{"formula": "CsI2", "sg": "C2/m, No. 12", "xc": "r2SCAN meta-GGA", "static dielectric constant": 11.2}
{"formula": "WZrS2Se2", "sg": "P3m1, No. 156", "case": "(0001) biaxial strain, ε = -0.8%", "xc": "HSE06 hybrid DFT", "calculated band gap [eV]": 0.00}
{"formula": "LaPtAs", "sg": "P-6m2", "xc": "DFT (PBEsol)", "remark": "without LO-TO splitting", "highest zone-center phonon [cm-1]": 202}
{"formula": "TaPt2Al", "sg": "P4/mmm, No. 123", "xc": "vdW-DF3-opt1", "formation energy [eV/atom]": -0.80}
{"formula": "BaSrCdB2O6", "sg": "Cm", "xc": "HSE06 hybrid DFT", "highest zone-centre vibration of the computed cell [cm⁻¹]": 1274, "energy of mixing from Ba2CdB2O6 and Sr2CdB2O6 in the C2/m structure [meV/atom]": 8.217}
{"formula": "Cu4SiGeSe6", "sg": "Cm, No. 8", "xc": "revTPSS", "remark": "doubtful: it includes the strain energy of another functional's geometry", "formation energy [eV/atom]": -0.17}
{"formula": "KCaI2Br", "sg": "P1, No. 1", "case": "(001) biaxial strain, ε = +2%", "xc": "r2SCAN meta-GGA", "lattice constant a [Å]": 8.039, "lattice constant b [Å]": 8.162, "lattice constant c [Å]": 8.760, "density [g/cm³]": 3.187, "mean distance to the nearest neighbour [Å]": 3.091, "shortest distance from Ca to its first shell of neighbours [Å]": 2.934}
{"formula": "SrMg3Cu2", "sg": "P6/mmm, No. 191", "case": "lattice parameters set to SrMg3Ag2 values", "xc": "OFR2", "density of states within about 0.2 eV of the Fermi level [states/eV per atom]": 0.522}
{"formula": "Ba5SrTe2Se4", "sg": "C2/m, No. 12", "xc": "SevenNet-l3i5 (machine-learned potential)", "lowest optical phonon at the zone centre (negative if imaginary) [cm⁻¹]": 40.63}
{"formula": "LaRuBN", "sg": "P4/nmm, No. 129", "xc": "DFT (PBEsol)", "bulk modulus [GPa]": 186}
{"formula": "ordered Sr3As1.5P0.5", "sg": "Cm, No. 8", "xc": "HSE06 hybrid DFT", "remark": "doubtful: it relaxed to a cell whose proportions differ from the given one's by over 8%", "formation energy [eV/atom]": -1.21}
{"formula": "Nb2CuAg3", "sg": "P-6m2, No. 187", "xc": "r2SCAN meta-GGA", "volume [Å³/atom]": 16.3}